Formula	Space group	System	Functional	Remark	Result
Hf3S2SeTe3	R3	sheet, 4 layers	rVV10	-	density of electronic states g(E) within roughly 0.2 eV on either side of the Fermi level 0.213 states/eV per atom
CrRu$_{3}$(100) surface	#44	5.3 Å thin film	HISS	-	density of electronic states g(E) within roughly 0.2 eV on either side of the Fermi level 0.797 states/eV per atom
YFeB(100) surface	#129	12.3 Å thin film	DFT (PBEsol)	-	density of electronic states g(E) within roughly 0.2 eV on either side of the Fermi level 0.973 states/eV per atom; electron spin polarization in an energy window around E$_{F}$ -15.21 %; largest atomic spin magnetic moment 0.738 Bohr magnetons
Co$_{4}$Pd(10$\bar{1}$1) surface	#164	8.8 Å thin film	DFT (PBEsol)	-	density of electronic states g(E) within roughly 0.2 eV on either side of the Fermi level 1.045 states/eV per atom; electron spin polarization in an energy window around E$_{F}$ -70.65 %; largest atomic spin magnetic moment 1.925 Bohr magnetons
Pd$_{4}$AuSn	#12	-	DFT (r2SCAN)	-	density of electronic states g(E) within roughly 0.2 eV on either side of the Fermi level 0.378 states/eV per atom
MgLaPd4In2	R-3m	-	DFT (PBEsol)	-	density of electronic states g(E) within roughly 0.2 eV on either side of the Fermi level 0.472 states/eV per atom
PdGa$_{3}$Sn(010) surface	#11	7.8 Å thin film	HSEsol	-	density of electronic states g(E) within roughly 0.2 eV on either side of the Fermi level 0.211 states/eV per atom
HfNbTi$_{3}$C$_{5}$(110) surface	#107	4.4 Å thin film	DFT (r2SCAN)	-	density of electronic states g(E) within roughly 0.2 eV on either side of the Fermi level 0.254 states/eV per atom
Ba5Ca	Amm2	-	DFT (PBEsol)	-	density of electronic states g(E) within roughly 0.2 eV on either side of the Fermi level 1.421 states/eV per atom
HfSeTe	#11	-	MS-PBEl	-	density of electronic states g(E) within roughly 0.2 eV on either side of the Fermi level 0.093 states/eV per atom
TaAuAg	-	thin (110)-oriented layer, thickness ~8 Å, Cu replacing the outermost Ag atoms	DFT (PBEsol)	-	density of electronic states g(E) within roughly 0.2 eV on either side of the Fermi level 0.656 states/eV per atom
BaIrPtGa$_{2}$(100) surface	#129	8.7 Å thin film	hybrid DFT (HSE06)	-	density of electronic states g(E) within roughly 0.2 eV on either side of the Fermi level 0.342 states/eV per atom
molybdenum disilicide (MoSi$_{2}$)	-	thin (101)-oriented layer, thickness ~12 Å, Al replacing the outermost Si atoms	PBEsol+SOC	-	density of electronic states g(E) within roughly 0.2 eV on either side of the Fermi level 0.760 states/eV per atom
Hf3Te2	I4/mmm	-	DFT (LDA)	-	density of electronic states g(E) within roughly 0.2 eV on either side of the Fermi level 0.551 states/eV per atom
SrMgLaIn(110) surface	#216	5.6 Å thin film	r²SCAN+rVV10	-	density of electronic states g(E) within roughly 0.2 eV on either side of the Fermi level 0.926 states/eV per atom
Rh$_{4}$InSn$_{6}$(001) surface	#121	14.5 Å thin film	HISS	doubtful	density of electronic states g(E) within roughly 0.2 eV on either side of the Fermi level 0.277 states/eV per atom
MnRu$_{5}$Al$_{4}$(110) surface	#123	4.2 Å thin film	DFT (r2SCAN)	doubtful	density of electronic states g(E) within roughly 0.2 eV on either side of the Fermi level 0.856 states/eV per atom; electron spin polarization in an energy window around E$_{F}$ -20.14 %; largest atomic spin magnetic moment 3.483 Bohr magnetons
BaSrRhGe	R3m	(11-20) surface, 8.6 Å film	mBEEF	-	density of electronic states g(E) within roughly 0.2 eV on either side of the Fermi level 0.647 states/eV per atom
Ti$_{6}$C$_{5}$(110) surface	#12	13.1 Å thin film	DFT (r2SCAN)	-	density of electronic states g(E) within roughly 0.2 eV on either side of the Fermi level 0.414 states/eV per atom
TiHf$_{2}$NbC$_{4}$(11$\bar{2}$0) surface	#160	4.8 Å thin film	hybrid DFT (HSE06)	-	density of electronic states g(E) within roughly 0.2 eV on either side of the Fermi level 0.301 states/eV per atom
Zr$_{2}$PtGe	#11	-	DFT (r2SCAN)	-	density of electronic states g(E) within roughly 0.2 eV on either side of the Fermi level 0.687 states/eV per atom
Co$_{3}$AuSn$_{2}$	-	thin (10$\bar{1}$0)-oriented layer, roughly 11 angstroms thick, using the ordered phase's crystallographic axes	hybrid DFT (HSE06)	-	density of electronic states g(E) within roughly 0.2 eV on either side of the Fermi level 0.233 states/eV per atom; electron spin polarization in an energy window around E$_{F}$ 2.79 %; largest atomic spin magnetic moment 1.998 Bohr magnetons
Zr$_{3}$Nb$_{2}$N$_{5}$(100) surface	#12	4.6 Å thin film	hybrid DFT (HSE06)	-	density of electronic states g(E) within roughly 0.2 eV on either side of the Fermi level 0.469 states/eV per atom
Sr$_{2}$Ag$_{2}$Ge	#15	-	DFT (LDA)	-	density of electronic states g(E) within roughly 0.2 eV on either side of the Fermi level 0.256 states/eV per atom